Relaxed structures from a DFT study of interstitial O near the interface of SiO2 on the polar faces of GaN

They can include metastable forms and reference structures, such as a clean host or a free molecule. Learned potentials proposed many of the starting structures, and made any amorphous part.

A periodic cell (Ga158H12N150O147Si66, charge +1, net moment 1 μB), relaxed in HSE06:
533
Lattice="11.0371 11.4701 0 -11.9201 11.4701 0 0.483 -0.349 25.1699" pbc="T T T"
N -9.173 8.862 0.442
N -3.019 7.219 0.524
N 2.302 8.861 0.452
N -3.459 18.691 0.51
N -6.882 11.128 0.609
N 4.595 11.126 0.616
N -2.096 4.198 0.712
N 3.224 5.748 0.724
N 0.119 6.493 0.734
N -6.065 8.027 0.696
N 5.413 8.027 0.695
N -2.536 15.669 0.705
N -5.671 16.367 0.746
N 2.786 17.217 0.72
N -0.32 17.963 0.723
N -0.766 9.579 0.841
N 7.721 10.361 0.849
N 5.809 16.363 0.754
N -1.208 21.047 0.827
N -1.165 1.202 0.913
N 1.011 3.484 0.859
N -3.755 10.367 0.862
N -10.029 11.943 0.854
N 1.453 11.944 0.863
N -1.604 12.674 0.918
N -4.72 13.411 0.901
N 6.756 13.407 0.907
N 0.573 14.954 0.857
N -7.808 14.207 0.968
N 3.672 14.204 0.973
Ga -7.405 9.363 1.22
Ga 4.075 9.361 1.225
Ga -3.464 5.446 1.274
Ga 1.882 7.075 1.272
Ga -1.222 7.751 1.264
Ga -4.28 8.562 1.334
Ga 7.201 8.558 1.329
Ga -10.449 10.101 1.316
Ga 1.032 10.103 1.33
Ga -8.199 12.368 1.348
Ga -3.905 16.919 1.262
Ga 1.442 18.545 1.265
Ga -1.663 19.219 1.254
Ga -2.502 2.445 1.44
Ga 2.765 4.01 1.44
Ga -0.355 4.752 1.373
Ga 5 6.217 1.373
Ga -5.161 11.601 1.386
Ga 6.319 11.594 1.39
Ga 3.283 12.367 1.361
Ga -2.942 13.92 1.438
Ga 2.326 15.479 1.439
Ga -0.795 16.224 1.365
Ga 4.559 17.686 1.373
Ga 0.564 1.716 1.499
Ga -2.02 10.905 1.502
Ga 9.455 10.899 1.49
Ga 0.126 13.19 1.503
Ga -6.038 14.673 1.521
Ga 5.44 14.668 1.53
N -7.384 9.33 3.219
N 4.092 9.33 3.227
N 1.46 18.529 3.249
N -1.667 19.258 3.244
N -0.331 4.739 3.331
N -3.416 5.51 3.266
N -6.489 6.269 3.314
N 4.988 6.272 3.314
N 1.898 7.062 3.253
N -1.226 7.791 3.254
N -4.286 8.548 3.286
N 7.191 8.549 3.281
N -10.455 10.08 3.278
N 1.026 10.083 3.293
N -5.165 11.607 3.345
N -8.237 12.373 3.326
N 3.243 12.375 3.34
N -0.77 16.209 3.322
N -3.859 16.983 3.253
N 0.585 1.69 3.42
N -2.526 2.45 3.392
N 2.769 3.995 3.374
N -2.056 10.861 3.426
N 9.418 10.855 3.413
N 6.313 11.602 3.351
N 0.147 13.165 3.422
N -2.965 13.926 3.389
N -6.046 14.679 3.433
N 5.431 14.674 3.443
N 2.33 15.462 3.373
Ga 3.218 5.792 3.945
Ga 0.123 6.54 3.904
Ga -2.968 7.275 3.94
Ga -6.064 8.062 3.919
Ga 5.417 8.063 3.924
Ga -9.127 8.827 3.924
Ga 2.353 8.826 3.936
Ga 2.778 17.255 3.946
Ga -0.318 18.008 3.9
Ga -3.411 18.745 3.935
Ga -1.177 21.022 3.942
Ga -1.19 1.178 4.012
Ga 1.002 3.486 3.994
Ga -2.103 4.25 3.964
Ga -5.162 5.01 3.979
Ga -0.733 9.554 3.953
Ga -3.842 10.331 3.963
Ga 7.639 10.326 3.971
Ga -6.931 11.091 3.951
Ga 4.548 11.09 3.963
Ga -10.004 11.856 3.951
Ga 1.475 11.864 3.962
Ga -1.627 12.661 4.017
Ga -4.725 13.387 4.002
Ga 6.751 13.381 4.01
Ga -7.829 14.162 3.986
Ga 3.647 14.165 4.003
Ga 0.562 14.962 3.995
Ga -2.543 15.729 3.958
Ga -5.601 16.485 3.974
N 1.004 3.472 5.93
N -2.103 4.249 5.918
N -5.17 5.011 5.928
N 3.23 5.791 5.893
N 0.129 6.54 5.881
N -2.964 7.29 5.911
N -6.048 8.058 5.894
N 5.431 8.062 5.898
N -9.12 8.834 5.886
N 2.355 8.83 5.903
N -0.726 9.568 5.913
N -3.841 10.336 5.918
N 7.641 10.331 5.928
N -6.925 11.096 5.915
N 4.55 11.096 5.93
N -10.015 11.854 5.904
N 1.462 11.868 5.915
N -4.737 13.399 5.937
N 6.738 13.393 5.947
N -7.827 14.171 5.932
N 0.564 14.948 5.928
N -2.545 15.734 5.91
N -5.612 16.489 5.923
N 2.796 17.245 5.894
N -0.308 18.005 5.874
N -3.41 18.76 5.899
N -1.17 21.035 5.896
N 9.847 12.634 5.957
N -1.626 12.655 5.963
N 3.647 14.177 5.956
Ga 0.596 1.665 6.533
Ga 2.776 4.009 6.514
Ga -0.326 4.752 6.514
Ga 1.9 7.046 6.524
Ga -1.199 7.8 6.545
Ga -2.065 10.845 6.519
Ga 9.42 10.824 6.543
Ga -8.258 12.373 6.529
Ga 3.219 12.377 6.548
Ga -2.975 13.942 6.525
Ga 8.506 13.917 6.529
Ga -6.05 14.702 6.54
Ga -0.767 16.217 6.523
Ga 1.471 18.516 6.498
Ga -1.645 19.27 6.533
Ga -3.422 5.516 6.577
Ga -6.488 6.28 6.569
Ga 4.989 6.286 6.569
Ga -4.29 8.563 6.554
Ga 7.193 8.556 6.57
Ga -7.362 9.32 6.562
Ga 4.118 9.317 6.575
Ga 1.032 10.097 6.556
Ga -5.16 11.614 6.554
Ga 6.321 11.605 6.566
Ga 0.162 13.159 6.555
Ga 5.428 14.695 6.557
Ga 2.318 15.477 6.55
Ga -3.863 16.995 6.588
Ga 0.579 21.553 6.556
N 2.768 4.03 8.442
N 1.498 18.518 8.427
N 0.614 1.649 8.49
N -0.329 4.737 8.461
N -3.437 5.513 8.545
N -6.472 6.277 8.539
N 4.991 6.286 8.537
N 1.9 7.046 8.473
N -1.207 7.815 8.531
N -4.282 8.574 8.524
N 7.201 8.563 8.537
N -7.344 9.323 8.54
N 1.042 10.113 8.531
N -2.051 10.848 8.468
N 9.441 10.813 8.497
N -5.147 11.624 8.512
N 6.33 11.611 8.524
N -8.259 12.38 8.48
N 3.214 12.387 8.501
N 0.177 13.154 8.516
N -2.992 13.946 8.453
N 8.496 13.906 8.459
N -6.056 14.715 8.488
N 5.426 14.705 8.512
N 2.293 15.49 8.493
N -0.772 16.198 8.467
N -1.652 19.274 8.488
N 0.582 21.556 8.532
N 4.126 9.314 8.555
N -3.885 16.994 8.554
Ga 1.028 3.463 9.043
Ga 9.838 12.631 9.025
Ga -1.645 12.677 8.994
Ga -7.845 14.206 9.032
Ga -0.275 18.001 8.995
Ga -2.1 4.207 9.086
Ga 0.148 6.513 9.064
Ga -0.718 9.617 9.126
Ga -3.802 10.36 9.148
Ga -6.921 11.141 9.105
Ga 4.551 11.136 9.11
Ga -4.744 13.435 9.116
Ga 6.74 13.413 9.136
Ga 3.625 14.21 9.055
Ga -2.542 15.71 9.12
Ga 1.899 20.267 9.129
Ga 3.223 5.782 9.174
Ga -2.992 7.29 9.155
Ga -6.017 8.037 9.197
Ga 5.469 8.033 9.213
Ga 2.334 8.803 9.15
Ga 7.681 10.343 9.17
Ga -9.984 11.851 9.172
Ga 1.482 11.886 9.21
Ga 0.546 14.95 9.17
Ga -5.65 16.469 9.236
Ga 5.839 16.46 9.243
Ga 2.785 17.251 9.171
Ga -3.403 18.765 9.2
Ga -1.165 21.017 9.206
N 9.847 12.641 10.933
N -1.676 12.701 10.873
N -7.896 14.235 10.913
N 3.575 14.248 10.942
N -0.205 18.001 10.861
N 1.009 3.428 10.982
N -2.111 4.174 11.005
N 0.12 6.508 11.013
N 3.206 5.789 11.101
N -9.097 8.808 11.076
N 2.358 8.798 11.106
N -3.729 10.385 11.098
N 7.746 10.376 11.112
N -6.93 11.161 11.086
N 4.526 11.154 11.084
N -4.781 13.444 11.067
N 6.716 13.414 11.093
N -2.557 15.7 11.059
N 2.813 17.247 11.096
N -2.986 7.293 11.171
N -5.989 8.067 11.224
N 5.484 8.06 11.241
N -0.673 9.596 11.152
N 0.474 14.924 11.194
N -3.407 18.756 11.181
N -1.116 20.955 11.228
N -9.954 11.869 11.258
N 1.503 11.899 11.282
N -5.707 16.446 11.258
N 5.828 16.44 11.284
Ga -1.182 7.795 11.393
Ga 0.547 1.649 11.458
Ga -0.321 4.689 11.513
Ga 4.125 9.347 11.466
Ga -7.351 9.357 11.454
Ga -1.951 10.969 11.646
Ga -0.809 16.331 11.596
Ga 2.739 3.996 11.734
Ga -3.383 5.441 11.733
Ga 9.54 10.88 11.737
Ga 6.351 11.614 11.692
Ga -5.115 11.65 11.676
Ga -8.145 12.534 11.718
Ga 3.325 12.534 11.713
Ga 0.012 13.078 11.659
Ga -2.992 13.917 11.656
Ga 8.517 13.864 11.685
Ga -6.186 14.605 11.711
Ga 5.311 14.591 11.718
Ga -1.561 19.076 11.662
Ga 1.876 7.001 11.834
Ga 2.294 15.483 11.78
Ga -3.897 16.938 11.77
Ga 1.467 18.479 11.771
Ga 7.276 8.637 11.898
Ga -4.226 8.655 11.885
Ga 1.103 10.066 11.912
Ga 0.653 21.503 11.909
Ga 4.898 6.279 11.972
Ga 4.492 17.749 11.957
O -1.293 17.532 13.049
O -0.992 11.774 13.161
O -7.055 13.531 13.193
O 4.478 13.538 13.194
H 2.673 3.867 13.257
O -0.285 4.522 13.317
H 1.641 6.91 13.341
O 10.278 11.542 13.319
H 2.292 15.408 13.309
H 1.261 18.401 13.286
O 6.097 11.244 13.413
O -5.283 11.308 13.411
O -2.976 13.466 13.411
O -2.919 5.275 13.498
O 8.575 13.558 13.483
O -9.981 9.754 13.646
O -3.72 16.745 13.556
O -4.051 8.967 13.679
O 7.434 8.986 13.688
O 1.379 9.692 13.657
O 4.696 6.375 13.797
O 4.384 17.846 13.789
Si -1.538 4.923 14.169
Si -2.098 12.404 14.236
Si -2.306 17.048 14.24
Si 9.288 12.36 14.325
Si -4.414 10.388 14.39
Si 6.972 10.357 14.429
O -1.006 6.61 14.597
O -3.004 11.155 14.761
Si -7.012 13.896 14.803
Si 4.556 13.867 14.803
O -8.295 8.078 14.927
O 8.249 11.258 14.913
O 5.746 15.002 14.909
O -5.926 15.116 14.895
O -1.724 15.731 14.948
O 3.063 8.035 14.986
Si -9.104 9.482 14.951
Si 2.286 9.451 14.954
O -7.957 10.638 14.993
O 3.426 10.614 14.965
Si 3.841 6.624 15.147
Si 3.509 18.144 15.116
O 2.719 5.432 15.324
O -8.485 14.35 15.303
O 3.129 14.426 15.303
O 2.392 16.967 15.324
O -2.33 18.287 15.277
O -1.303 13.155 15.425
O -0.931 1.607 15.536
O -1.646 7.303 15.474
O -1.529 4.238 15.59
O 5.958 10.149 15.689
O -5.391 10.253 15.688
O 4.931 12.606 15.723
O -6.526 12.673 15.726
O 0.576 14.959 15.704
O 0.913 3.43 15.901
O -3.947 5.727 15.941
Si -1 14.671 15.922
Si 2.085 15.496 15.922
Si 2.444 3.973 15.974
Si 4.63 11.029 15.975
Si -6.755 11.086 15.983
O -4.594 17.306 16.025
Si -0.612 3.03 16.222
Si 6.42 15.681 16.212
Si -5.169 15.774 16.173
O 1.407 9.55 16.292
O 1.049 21 16.289
Si -3.438 18.399 16.436
O -6.64 6.769 16.52
O 4.707 6.698 16.558
Si -3.001 6.868 16.56
O 8.153 8.505 16.671
O -4.017 14.763 16.673
O -3.359 8.424 16.752
O -1.075 9.84 16.901
O 7.457 14.663 16.894
O -1.458 21.318 16.875
O -6.286 15.875 17.344
O 5.229 15.912 17.273
O -1.574 14.792 17.448
O 2.713 4.085 17.537
Si 0.414 9.576 17.531
Si 8.989 9.62 17.517
O -7.224 10.811 17.502
O 4.133 10.779 17.488
O 2.26 15.568 17.502
Si 0.021 21.04 17.508
Si -2.538 9.615 17.551
O -3.478 10.908 17.716
O -1.131 3.029 17.769
O 8.087 10.944 17.76
Si 4.853 17.386 17.837
Si 5.248 5.89 17.884
O -2.304 6.345 17.899
O -2.833 17.909 17.851
Si -3.107 14.65 18.019
Si -2.696 3.063 18.256
O 0.466 8.148 18.316
O 0.071 19.623 18.316
O -10.596 10.782 18.516
O 0.844 10.78 18.538
O -4.805 6.396 18.614
O 6.588 6.403 18.695
O -3.357 13.256 18.782
Si 2.741 4.841 18.944
Si 2.339 16.311 18.912
O 3.674 17.252 18.921
O 4.065 5.781 18.977
O 9.352 9.135 19.023
Si 4.359 11.231 19.025
Si -7.076 11.303 19.037
Si -3.96 11.78 19.017
Si -3.317 5.904 19.12
O -2.169 9.168 19.06
Si 7.495 11.669 19.098
O 7.974 13.207 19.061
O -3.569 15.798 19.073
Si -3.796 17.407 19.056
O -3.106 4.308 19.227
O 1.433 5.777 19.153
O 5.912 11.589 19.184
O -5.543 11.775 19.203
O 1.055 17.256 19.157
O -7.978 12.63 19.27
O 3.528 12.599 19.287
Si 0.954 7.259 19.587
Si 0.557 18.735 19.584
O 2.453 15.097 19.948
O 2.825 3.635 19.993
O 3.933 10 20.003
O -7.497 10.057 20.008
Si -10.768 11.298 20.05
Si 0.709 11.309 20.073
O 1.835 19.476 20.235
O 1.616 1.357 20.306
O 2.224 7.986 20.254
O 1.197 12.834 20.306
Si -8.837 13.548 20.302
Si 2.672 13.542 20.296
Si 9.419 10.035 20.374
Si -2.086 10.105 20.392
O 8.085 10.935 20.418
O -3.368 11.077 20.36
O 10.641 11.087 20.444
O -3.308 18.046 20.448
O -2.9 6.636 20.476
O -0.835 11.114 20.481
O -0.279 7.088 20.645
O -0.67 18.517 20.641
Si -8.64 9.353 20.934
Si 2.803 9.324 20.95
O -9.867 10.398 21.036
O 1.596 10.393 21.056
Si -1.717 7.363 21.32
Si -2.128 18.77 21.291
O -1.991 8.949 21.502
O -2.37 20.358 21.482
O -7.979 13.642 21.664
O 3.51 13.651 21.668
O -6.565 11.516 22.346
O 4.907 11.515 22.348
O -8.247 8.926 22.457
O 3.215 8.904 22.466
O -1.83 6.755 22.836
Si -7.094 12.95 22.805
Si 4.387 12.951 22.81
O -2.267 18.194 22.824
O -5.75 8.965 23.415
O 5.725 8.965 23.418
O 4.93 4.499 23.503
O 1.112 7.655 23.543
O 4.497 15.974 23.5
O 0.69 19.118 23.524
O -1.689 2.243 23.628
O -3.11 4.423 23.649
O -0.418 4.606 23.554
O 2.336 5.055 23.571
O -5.889 13.726 23.567
O -2.129 13.705 23.627
O 5.593 13.724 23.573
O -3.552 15.882 23.643
O -0.849 16.062 23.551
O 1.9 16.518 23.567
O 1.123 1.186 23.747
O -4.504 6.572 23.667
O 6.977 6.573 23.663
O 4.276 6.926 23.82
O -3.162 8.641 23.85
O 8.329 8.641 23.821
Si 2.289 8.698 23.8
Ga -5.872 10.705 23.785
O -1.567 10.655 23.849
Ga 5.605 10.704 23.787
O 9.909 10.66 23.838
O -4.127 11.224 23.826
O 7.347 11.226 23.824
O 0.684 12.653 23.752
O 3.834 18.398 23.816
Si 1.856 20.171 23.783
Ga 0.771 5.9 23.944
O -9.818 10.203 23.88
O 1.665 10.205 23.889
Ga 0.334 17.366 23.932
Si -3.389 18.526 23.939
Si -2.954 7.056 23.959
O -8.22 12.509 23.956
O 3.259 12.514 23.959
Ga -5.314 15.484 23.962
Ga 6.167 15.481 23.971
Ga -0.622 0.899 24.107
Si -1.682 3.779 24.058
Si 3.784 5.396 24.097
Si -5.741 7.568 24.097
Si 5.74 7.566 24.096
Ga -1.06 12.367 24.113
Si -2.122 15.244 24.052
Si 3.346 16.865 24.094
Si -3.03 10.172 24.266
Si 8.446 10.171 24.251
Si -9.603 11.751 24.266
Si 1.88 11.752 24.275
H 1.503 3.082 25.008
H -0.337 9.351 24.996
H -4.263 13.027 25.047
H 1.066 14.55 25.005
H -0.781 20.818 24.982
H 7.21 13.023 25.053
H -7.247 13.879 25.124
H 4.236 13.87 25.129
